First-principles data

| Compound | System | Method | Remark | Isotropic hyperfine constant A$_{iso}$ of ¹¹⁵In [MHz] | ¹¹⁵In hyperfine coupling tensor principal component (smallest in magnitude) [MHz] | ¹¹⁵In hyperfine interaction along the principal axis of second-strongest coupling [MHz] | Largest-magnitude eigenvalue of the In-115 hyperfine matrix [MHz] |
|---|---|---|---|---|---|---|---|
| amorphous InGaZnO4 | In atom (neighbours O at 2.05, 2.07, 2.16 and 2.18 Å; nearest metal Ga at 3.03 Å; 2.17 Å from the defect) at an O vacancy (charge +1; the missing O was bonded to 1 In, 1 Ga and 1 Zn; nearest metals Ga at 1.7 Å, Zn at 2.1 Å, In at 2.2 Å, Zn at 2.8 Å and Zn at 3.0 Å) | LAK on r2SCAN geometries | not checked against measurements; a learned potential made the glass; the isotropic part lacks core polarization; this form is never the stable one in HSE06 | 257 | 231 | 239 | 301 |